Calculated properties

1. anticotunnite Li2O, +0.8% uniaxial strain along [100]: DFT (LDA) energy relative to the unstrained cell 0.252 meV/atom, uniaxial stress, positive in tension 1.530 GPa
2. Bi5SbWO12 [P1], +4.5% biaxial strain in the (010) plane, other dimensions held: DFT-PBEsol energy relative to the unstrained cell 25.98 meV/atom, mean in-plane stress, positive in tension 4.919 GPa
3. GaAl2P3 [Imm2], +1% biaxial strain in the (001) plane: PET-MAD-S 1.6 (machine-learned potential) energy relative to the unstrained cell 1.567 meV/atom, mean in-plane stress, positive in tension 1.214 GPa
4. 2H-WSe2 [P63/mmc], -1% uniaxial strain along [0001]: r²SCAN+rVV10 energy relative to the unstrained cell 0.388 meV/atom, uniaxial stress, positive in tension -0.516 GPa
5. ScInN2 [P-4m2], +1.5% uniaxial strain along [001], other dimensions held: rSCAN energy relative to the unstrained cell 1.169 meV/atom, uniaxial stress, positive in tension 2.589 GPa
6. Ga2AlPSb2 [P3m1], -1% biaxial strain in the (10-10) plane: PET-OMat-S (machine-learned potential) energy relative to the unstrained cell 1.885 meV/atom, mean in-plane stress, positive in tension -1.117 GPa
7. CdZn3S4 [Amm2], +0.8% biaxial strain in the (001) plane: MS1 energy relative to the unstrained cell 0.680 meV/atom, mean in-plane stress, positive in tension 0.624 GPa
8. Hf2GeN4 [I-42d], +1.2% uniaxial strain along [001]: DFT-r2SCAN energy relative to the unstrained cell 1.402 meV/atom, uniaxial stress, positive in tension 2.849 GPa
9. In3AlAs2Sb2 [Cmm2], -1% uniaxial strain along [010]: DFT-r2SCAN energy relative to the unstrained cell 0.724 meV/atom, uniaxial stress, positive in tension -0.769 GPa
10. Sc3AlN4 [C2/m], +0.75% biaxial strain in the (001) plane: vdW-DF2 energy relative to the unstrained cell 1.410 meV/atom, mean in-plane stress, positive in tension 2.793 GPa
11. V2In [I4/mmm], -2% biaxial strain in the (001) plane: PET-MAD-S 1.6 (machine-learned potential) energy relative to the unstrained cell 7.924 meV/atom, mean in-plane stress, positive in tension -4.056 GPa
12. InGaBi2S2 [Cm], +1.12% shear strain between [001] and [010]: rVV10 energy relative to the unstrained cell 0.176 meV/atom, shear stress 0.166 GPa
13. W2SO5 [P4mm], +0.5% biaxial strain in the (110) plane: r²SCAN+rVV10 (remark: doubtful: it relaxed to a cell whose proportions differ from the given one's by over 8%) energy relative to the unstrained cell 0.614 meV/atom, mean in-plane stress, positive in tension 1.113 GPa
14. ZrAuGa [F-43m], +0.75% uniaxial strain along [001]: r²SCAN+rVV10 energy relative to the unstrained cell 0.357 meV/atom, uniaxial stress, positive in tension 0.766 GPa
15. Y2In2Se5S [Cm], -4.5% uniaxial strain along [001]: PET-OMat-S+D3(BJ) (machine-learned potential) energy relative to the unstrained cell 8.479 meV/atom, uniaxial stress, positive in tension -1.985 GPa
16. OsO2 [P42/mnm], +1.8% shear strain between [110] and [001]: SevenNet-0 (machine-learned potential) energy relative to the unstrained cell 0.589 meV/atom, shear stress 1.004 GPa
17. BaSb2O6 [P4/mmm], +1% biaxial strain in the (001) plane: DFT-HSE06 energy relative to the unstrained cell 3.095 meV/atom, mean in-plane stress, positive in tension 3.522 GPa
18. alpha-V2O5 [Pmmn], -1% biaxial strain in the (001) plane: DFT-PBEsol energy relative to the unstrained cell 1.986 meV/atom, mean in-plane stress, positive in tension -2.482 GPa
19. Cd5S2Se3 [R3m], +1% biaxial strain in the (0001) plane: PET-OMat-S (machine-learned potential) energy relative to the unstrained cell 1.527 meV/atom, mean in-plane stress, positive in tension 0.839 GPa
20. baddeleyite-type NbNO [P21/c], +1.5% biaxial strain in the (010) plane: AM05 energy relative to the unstrained cell 6.257 meV/atom, mean in-plane stress, positive in tension 6.647 GPa
21. alpha-Ti, +1.5% biaxial strain in the (10-10) plane: PET-OMAD-S (machine-learned potential) energy relative to the unstrained cell 3.883 meV/atom, mean in-plane stress, positive in tension 2.186 GPa
22. Ba4SeS2Te [Pmmm], +1.5% uniaxial strain along [001]: DFT-r2SCAN energy relative to the unstrained cell 1.266 meV/atom, uniaxial stress, positive in tension 0.735 GPa
23. Cd5HgSe4Te2 [P3m1], +3% uniaxial strain along [11-20]: MACE-MPA-0+D3(BJ) (machine-learned potential) energy relative to the unstrained cell 2.716 meV/atom, uniaxial stress, positive in tension 0.923 GPa
24. rhombohedral perovskite LaGaO3, -2% uniaxial strain along [0001]: DFT-PBEsol energy relative to the unstrained cell 4.080 meV/atom, uniaxial stress, positive in tension -5.410 GPa